Computed values

[r2SCAN meta-GGA] Zr₃Ni₄Si₄ in Immm, No. 71: real permittivity ε′ at 633 nm = 4.1, ε2 at 633 nm = 20
[r2SCAN meta-GGA] MgFe₃Rh₄ in R3̄m, No. 166: real permittivity ε′ at 633 nm = 3.3, ε2 at 633 nm = 31
[r2SCAN meta-GGA] Hf₃Ag₂In₃ in Immm, No. 71: real permittivity ε′ at 633 nm = 3.0, ε2 at 633 nm = 24
[r2SCAN meta-GGA] La₆Ag₅Au in Cmmm, No. 65: real permittivity ε′ at 633 nm = -2.7, ε2 at 633 nm = 13
[r2SCAN meta-GGA] Ta₅NbMo₆ in Immm, No. 71: real permittivity ε′ at 633 nm = -3.0, ε2 at 633 nm = 17
[r2SCAN meta-GGA] La₂CuAuAl₆ in P4mm, No. 99: real permittivity ε′ at 633 nm = -3.5, ε2 at 633 nm = 25
[r2SCAN meta-GGA] Ag₂Au₃Sn in Cmmm, No. 65: real permittivity ε′ at 633 nm = -16, ε2 at 633 nm = 15
[r2SCAN meta-GGA] LaMg2Ga6 in Immm: real permittivity ε′ at 633 nm = 1.9, ε2 at 633 nm = 37
[r2SCAN meta-GGA] NdAuGe in P6₃mc, No. 186: real permittivity ε′ at 633 nm = -7.0, ε2 at 633 nm = 23
[r2SCAN meta-GGA] Y₅Sn₂Ge₂ in Cmce, No. 64: real permittivity ε′ at 633 nm = 2.9, ε2 at 633 nm = 14
[r2SCAN meta-GGA] MgIr2 in P63/mmc: real permittivity ε′ at 633 nm = -0.46, ε2 at 633 nm = 32
[r2SCAN meta-GGA] BaNi2Al in Pmmn: real permittivity ε′ at 633 nm = -1.4, ε2 at 633 nm = 15
[r2SCAN meta-GGA] Y₃Au₄Si₄ in Immm, No. 71: real permittivity ε′ at 633 nm = 3.3, ε2 at 633 nm = 10
[r2SCAN meta-GGA] Ti3PtC in Imma: real permittivity ε′ at 633 nm = 7.2, ε2 at 633 nm = 17
[r2SCAN meta-GGA] CeY₂N₃ in P3̄m1, No. 164: real permittivity ε′ at 633 nm = 5.4, ε2 at 633 nm = 3.9
[r2SCAN meta-GGA] MgZrPdAg in F-43m: real permittivity ε′ at 633 nm = -1.6, ε2 at 633 nm = 12
[r2SCAN meta-GGA] Ag₂AuZn in I4/mmm, No. 139: real permittivity ε′ at 633 nm = -20, ε2 at 633 nm = 3.9
[r2SCAN meta-GGA] LaAu₃Al₃ in Pmmn, No. 59: real permittivity ε′ at 633 nm = -3.3, ε2 at 633 nm = 16
[r2SCAN meta-GGA] CrRuPt₂ in P4/mmm, No. 123: real permittivity ε′ at 633 nm = -2.3, ε2 at 633 nm = 32
[r2SCAN meta-GGA] TiV₅Ir₂ in P4̄m2, No. 115: real permittivity ε′ at 633 nm = -8.3, ε2 at 633 nm = 40
[r2SCAN meta-GGA] Ca₂MgAl in Fm3̄m, No. 225: real permittivity ε′ at 633 nm = -1.7, ε2 at 633 nm = 20
[r2SCAN meta-GGA] Y₆SnP₂Se₃ in C2/m, No. 12: real permittivity ε′ at 633 nm = 4.0, ε2 at 633 nm = 7.2
[r2SCAN meta-GGA] SrIn in I4/mmm: real permittivity ε′ at 633 nm = -6.7, ε2 at 633 nm = 16
[r²SCAN+rVV10] TmSb in Fm-3m: real permittivity ε′ at 633 nm = 8.6, ε2 at 633 nm = 12
[r2SCAN meta-GGA] ordered Ba₀.₅Ca₀.₅Cu in Amm2, No. 38: real permittivity ε′ at 633 nm = -9.5, ε2 at 633 nm = 10
[r2SCAN meta-GGA] Sr₂CuAu₃As₄ in P4̄m2, No. 115: real permittivity ε′ at 633 nm = 6.4, ε2 at 633 nm = 12
[r2SCAN meta-GGA] Ru2ZnSi in Cmcm: real permittivity ε′ at 633 nm = -1.3, ε2 at 633 nm = 25
[r2SCAN meta-GGA] Ca₂ZrIr₃ in P6₃/mmc, No. 194: real permittivity ε′ at 633 nm = -1.2, ε2 at 633 nm = 22
[r2SCAN meta-GGA] Ta₂WCu in P4/mmm, No. 123: real permittivity ε′ at 633 nm = -1.9, ε2 at 633 nm = 27
[r2SCAN meta-GGA] Sc₆As₂Te₃Se in C2/m, No. 12: real permittivity ε′ at 633 nm = 3.9, ε2 at 633 nm = 6.8
[r2SCAN meta-GGA] CaCuSb in P6₃/mmc, No. 194: real permittivity ε′ at 633 nm = 23, ε2 at 633 nm = 25
[r2SCAN meta-GGA] EuAg₄Sb₂ in R3̄m, No. 166: real permittivity ε′ at 633 nm = 11, ε2 at 633 nm = 21